amorphous In-Ga oxide (In:Ga = 1:1), O atom (bonded to 2 In and 1 Ga; to 3 In and 1 Ga without the defect; 3.80 Å from the defect) at interstitial H (charge -1; as a hydroxyl; nearest metals Ga at 2.5 Å, Ga at 2.5 Å, Ga at 2.5 Å, In at 2.5 Å and Ga at 3.1 Å) by LAK on r²SCAN geometries (remark: such values missed their lab check; a learned potential made the glass; metals trap two of the electrons, and in HSE06 such forms are almost never as stable as charge +1; includes a lasting rearrangement of the glass) -> quadrupole coupling C_Q of ¹⁷O 3.42 MHz
methylated a-SiO2 representing SiOCH, with surface densities of 2.8 nm⁻² for Si-CH3 and 1.4 nm⁻² for OH, reaction O-H* + SiH2I2 → O-SiH2I* + HI at a full inhibitor layer of (dimethylamino)trimethylsilane (bound by SiMe3(NMe2) + H* → SiC3H9* + C2H7N; 0.7 per nm²), cell footprint 1.45 nm² by rev-vdW-DF2//r²SCAN+rVV10 (remark: not checked against measurements; one patch of a glass that a learned potential made; the slab may have a lower form) -> transition-state energy (relative to the separated reactants) 0.83 eV, activation barrier (from the adsorbed state) 1.31 eV, shift of the transition-state energy by the inhibitor (inhibited less uninhibited surface, each at its best site) 0.49 eV, reaction energy (from the separated reactants to the adsorbed products) -0.08 eV, reaction energy (from the separated reactants to the separated products) 0.14 eV
a-Si3N4 slab terminated by NH2 (4.3 nm⁻²) and NH (4.3 nm⁻²), bis(ethylcyclopentadienyl)ruthenium adsorbed on a full inhibitor layer of trichloro(propyl)silane (bound by Si(nPr)Cl3 + H* → SiC3H7Cl2* + HCl; 2.6 per nm²), cell footprint 1.16 nm² by r²SCAN+rVV10 (remark: not checked against measurements; one patch of a glass that a learned potential made; the slab has a lower form) -> molecular adsorption energy (negative if bound) -0.85 eV
the reaction Al(CH3CH(CH2)CH3)2Cl* → Al(CH3CH(CH2)CH3)Cl* + CH3CH(CH2)CH3* on Al-terminated RuAl(100) by harmonic transition-state theory on RPBE//rev-vdW-DF2 -> log10 of the forward rate constant in s⁻¹ (200 °C) 6.7, log10 of the forward rate constant in s⁻¹ (300 °C) 7.9, log10 of the forward rate constant in s⁻¹ (400 °C) 8.6, log10 of the backward rate constant in s⁻¹ (300 °C, per site at unit coverages) 6.9, log10 of the reaction probability per collision from the gas (300 °C) -7.5
amorphous In-Ga-Zn oxide (In:Ga:Zn = 2:1:1), In atom (bonded to 6 O; 3.84 Å from the defect) at an O vacancy (charge +2; the missing O was bonded to 1 In and 2 Ga; nearest metals In at 2.0 Å, Ga at 2.6 Å, Ga at 2.7 Å, Zn at 3.1 Å and Zn at 3.3 Å) by HSE06 on r²SCAN geometries (remark: such values missed their lab check, which had only other elements; a learned potential made the glass; the sign means little, as η is near 1) -> quadrupole coupling C_Q of ¹¹⁵In 249 MHz
gas-phase reaction SnH3(OEt) → SnH2(OEt) + H by PBE0-D3(BJ) -> bond dissociation enthalpy at 298 K 296.2 kJ/mol, reaction entropy at 298 K and 1 bar 120 J/(mol K)
coherent rutile TiO2/HfO2 multilayer with periodic (001) stacking, 3 and 1 cation planes in turn, stress-free, space group Imma by DD-PBE0 on r²SCAN+rVV10 geometries (remark: not checked against measurements) -> calculated band gap 3.50 eV
single H2O inserted into amorphous In-Ga-Zn oxide (1:3:6 cation ratio) as an intact molecule or an OH pair, at a site beside a void where it rests at charge 0 as two hydroxyls, with O bonded to Zn at 1.93 Å, Zn at 1.93 Å, and O bonded to Ga at 1.86 Å, Zn at 1.92 Å, Fermi level at the conduction band minimum, against water vapour by HSE06 (relaxed in HSE06) (remark: a learned potential made the glass; not checked against measurements, and a related check on crystals missed; without dispersion; one site in one model; includes a lasting rearrangement of the glass) -> formation energy (charge 0) -1.61 eV
glassy Si4O5N2, one N2 molecule, at the minimum-energy site of one simulation cell, centre 2.74 Å from the closest atom of the guest-free glass, closest contact N···O = 2.71 Å by r²SCAN on r²SCAN+rVV10 geometries (remark: not checked against measurements; a learned potential made the glass) -> solution energy (from the free gas, negative if bound) 0.18 eV
amorphous SiC:H dielectric whose H atomic fraction is 42% (represented by Si40C44H60), reaction Si-H + H2 → Si-H + H2 of one molecule with one Si-H bond, for one representative 1.48 Å bond, attacked Si with Si–H 1.48 Å and Si–C 1.85, 1.87 and 1.89 Å, leaving H bonded to 1 Si by rev-vdW-DF2 on r²SCAN+rVV10 geometries (remark: barely checked against measurements; the glass is a bond-switching model; other bonds change too; probably about 0.2 eV too low, to judge by coupled cluster on molecules) -> transition-state energy (relative to the free gas and the empty glass) 2.71 eV, activation barrier (from the molecule's lowest state beside the bond) 2.82 eV
gas-phase dissociative electron attachment e⁻ + HfF4(thf) → HfF3(thf)⁻ + F, thf: tetrahydrofuran by PBE0-D3(BJ)//ωB97X-D3(BJ) (remark: not checked against measurements) -> thermochemical threshold energy at 0 K 6.40 eV
amorphous WO3 with 4.1 × 10¹⁴ OH/cm² (model of W native oxide), reaction HfCpCl3 → Hf(C5H5)Cl2* + Cl* (HfCpCl3 = trichloro(cyclopentadienyl)hafnium), 1.46 nm² supercell, gas pressure 10 Pa by transition-state theory on HSE06-D3(BJ)//r²SCAN+rVV10 (remark: r2SCAN+rVV10 missed its lab check on sticking probabilities; one patch of a glass that a learned potential made; the product can fall back, so it assumes a further step that takes 1 s; with estimated vibrations) -> log10 of the net rate per site in s⁻¹, ignoring competing reactions (150 °C) -15.0, log10 of the net rate per site in s⁻¹, ignoring competing reactions (250 °C) -14.6, log10 of the net rate per site in s⁻¹, ignoring competing reactions (350 °C) -14.8, log10 of the net rate per site in s⁻¹, ignoring competing reactions (450 °C) -15.0
HCHO on the bare cobalt (0001) surface, molecular adsorbate, areal density 1.19 nm⁻² by rev-vdW-DF2 (remark: the same calculation in r2SCAN+rVV10 missed its lab check) -> adsorption energy (negative if bound) -1.08 eV
α-AlF3 (11-20), ligand transfer F* + TiCl4 → Cl* + TiFCl3, which hands Cl to a top Al atom (originally bonded to 5 F), simulation cell with a 1.39 nm² cross-section parallel to the surface by RPBE//r²SCAN+rVV10 (remark: not checked against measurements; a ligand has nearly transferred in the adsorbed state) -> adsorption energy before reaction (negative if bound) -0.24 eV
wurtzite GaN, H_i–Li_Ga complex, charge -1, C3v symmetry, local vibrational mode: the highest of 6, mainly a stretch of N-H by r²SCAN -> share of the mode's kinetic energy (on the defect's H) 0.94, share of the mode's kinetic energy (on an N 1.01 Å from the defect's H) 0.06, angle of the motion from the c axis (for the defect's H) 0 degrees
amorphous gallium zinc oxide with an atomic Ga:Zn ratio of 1:2, Zn atom (bonded to 5 O; to 4 O without the defect; 2.51 Å from the defect) at an O vacancy holding two H (charge +2; as one H on metal and a hydroxyl; the missing O was bonded to 1 Ga and 3 Zn; nearest metals Ga at 1.9 Å, Zn at 1.9 Å, Zn at 2.1 Å, Zn at 2.8 Å and Zn at 3.3 Å) by r²SCAN (remark: not checked against measurements; a learned potential made the glass; without the cell's charged background, about 0.2 eV higher per unit of positive charge; with the core hole its sign may differ) -> initial-state Zn 1s binding-energy shift (relative to its element's mean in the defect-free film) 0.07 eV, initial-state Zn 1s binding-energy shift (relative to the same atom without the defect) -0.23 eV
gas-phase dissociative ionization e⁻ + TiMe → Ti⁺ + CH3 + 2 e⁻ by B2GP-PLYP-D3(BJ)//ωB97X-D3(BJ) (remark: not checked against measurements) -> thermochemical threshold energy at 0 K 8.81 eV
hydroxylated α-Al2O3(0001), with 15.3 bridging OH per nm², reaction O-H* + O-ZnEt* → (O)2Zn* + C2H6 (later ligand exchange; following O-H* + ZnEt2 → O-ZnEt* + C2H6; the grafted Zn is bonded to one O and two OH of the surface), 1.37 nm² cell by HSE06-D3(BJ)//r²SCAN+rVV10 (remark: not checked against measurements) -> reaction energy (to the separated products) 0.39 eV, reaction energy (to the adsorbed products, before desorption) 0.10 eV, desorption energy of the gaseous product 0.29 eV
clean molybdenum (110) surface, ordered monolayer of the thiol C12H10S (R-SH → RS* + ½ H2, R = biphenyl-4-yl), Γ = 3.58 molecules nm⁻², 1/cell by rev-vdW-DF2 (remark: not checked against measurements) -> reaction energy per molecule (from the uncoated surface and the gas, negative if favourable) -3.22 eV, reaction energy per area (from the uncoated surface and the gas, negative if favourable) -11.5 eV/nm², work function of the uncoated surface 4.86 eV
polar orthorhombic (Pca21) Hf0.5Zr0.5O2 with Mg on 3.12% of the cation sites and compensating vacancies on 1.56% of the O sites, clamped to the polar phase's (111) plane at +2% biaxial strain, in its own lowest orientation, one quasi-random Zr16Hf15MgO63 cell by r²SCAN+rVV10 (remark: not checked against measurements) -> energy relative to the polar Pca21 film 0.0 meV per formula unit
gas-phase protolysis Ir(MeCp)(cod) + HCl → Ir(cod)Cl + MeCpH, MeCpH: 1-methylcyclopentadiene, cod: 1,5-cyclooctadiene by ωB97X-D3(BJ) -> Ir-Cl distance (new bond in the first product) 2.29 Å, Ir-Cl Mayer bond order (new bond in the first product) 0.84, Hirshfeld charge on the Ir in the first product 0.24 e, H-C distance (new bond in the second product) 1.11 Å, H-C Mayer bond order (new bond in the second product) 0.92
2H-WSe2, Hf_W by r²SCAN+rVV10 with HSE06 band edges -> lowest stable charge -2 e
aqueous cleavage of the Si-C bond of Si(OH)3-C≡CH (a cluster model of a low-k film, as made or after a plasma) by F⁻, plus 3 explicit H2O, etchant conc. 1 M, proceeding associatively on a path other than the lowest found by ωB97M-V/SMD//B3LYP-D4 (remark: this method missed its lab check) -> Gibbs energy barrier at 25 °C (largest rise from the reactants or any minimum reached first) 52.7 kJ/mol
amorphous indium gallium oxide with an atomic In:Ga ratio of 2:1, O atom (bonded to 3 In and 1 Ga; 3.12 Å from the defect) at an O vacancy (charge 0; the missing O was bonded to 2 In and 1 Ga; nearest metals In at 1.7 Å, In at 1.7 Å, Ga at 2.6 Å, Ga at 3.1 Å and Ga at 3.3 Å) by r²SCAN (remark: not checked against measurements; a learned potential made the glass; it may ionize in a larger cell; with the core hole its sign may differ) -> initial-state O 1s binding-energy shift (relative to its element's mean in the defect-free film) -0.03 eV, initial-state O 1s binding-energy shift (relative to the same atom without the defect) -0.31 eV
wurtzite AlN with Sr on 12.5% of the cation sites and Si on 12.5% of the cation sites, stress-free, one quasi-random Al36Sr6Si6N48 cell, single domain by r²SCAN (remark: not checked against measurements) -> elastic constant C11 305 GPa, elastic constant C12 127 GPa, elastic constant C13 99 GPa, elastic constant C33 321 GPa, elastic constant C44 91 GPa
gas-phase DI channel e⁻ + SiCl2Br → 2e⁻ + SiClBr⁺ + Cl by PBE0-D3(BJ)//ωB97X-D3(BJ) (remark: not checked against measurements) -> thermochemical threshold energy at 0 K 12.27 eV
the gas-phase dissociative ionization e⁻ + RuF2(NH2) → RuF(NH2) + F⁺ + 2 e⁻ by PBE0-D3(BJ)//ωB97X-D3(BJ) (remark: not checked against measurements; a ground state's spin is unsure) -> thermochemical threshold energy at 0 K 21.28 eV
InGaZnO4 (amorphous, quench rate = 270 K/ps), Ga atom (bonded to 5 O; 3.53 Å from the defect) at an O vacancy (charge +2; the missing O was bonded to 3 In; nearest metals In at 2.3 Å, In at 2.5 Å, In at 2.7 Å, In at 3.2 Å and Ga at 3.5 Å) by HSE06 on r²SCAN geometries (remark: such values missed their lab check; a learned potential made the glass; the sign means little, as η is near 1) -> quadrupole coupling C_Q of ⁷¹Ga 14.6 MHz
amorphous gallium zinc oxide with an atomic Ga:Zn ratio of 1:1, Zn atom (neighbours O at 1.95, 2.00, 2.07 and 2.14 Å; nearest metal Ga at 2.98 Å; 4.01 Å from the defect) at an O vacancy (charge +1; the missing O was bonded to 2 Ga and 1 Zn; nearest metals Ga at 1.5 Å, Ga at 2.0 Å, Zn at 2.1 Å, Ga at 3.3 Å and Ga at 3.4 Å) by HSE06 on r²SCAN geometries (remark: a learned potential made the glass; this form is never the stable one in HSE06) -> net s spin on the atom (in its PAW sphere) 0.002 electrons, net p spin on the atom (in its PAW sphere) 0.002 electrons, net d spin on the atom (in its PAW sphere) 0.001 electrons
Pca2_1 HfO2 (110) slab in vacuum (8 cation layers), polar c axis, coverage of 1 HF per 36 Å² on each face by r²SCAN+rVV10 (remark: not checked against measurements) -> change from the bulk in the spacing between cation layers 1 and 2 (counted from the surface, mean of both faces) -7.8 %, change from the bulk in the spacing between cation layers 2 and 3 (counted from the surface, mean of both faces) 3.4 %, change from the bulk in the spacing between cation layers 3 and 4 (counted from the surface, mean of both faces) -1.9 %, change from the bulk in the spacing between cation layers 4 and 5 (counted from the surface, mean of both faces) 1.1 %
yttrium-doped wurtzite AlN, 25% of cation sites, column-ordered along the c direction, unstrained Al36Y12N48 supercell by LDA (remark: not checked against measurements) -> lattice constant a 3.262 Å, lattice constant c 5.059 Å
RhAl (Pm-3m), freestanding (100) thin film (t = 1.04 nm), 7-atomic-layer slab with two Al-terminated surfaces by RPBE on rescaled r²SCAN geometries (remark: the relaxation wasn't fully converged; functionals differ widely on its moments) -> largest atomic magnetic moment 0.15 μB, lowest atomic magnetic moment (negative if opposed to the largest) 0.00 μB, net sum of the atomic magnetic moments (per 7-atom cell) 0.47 μB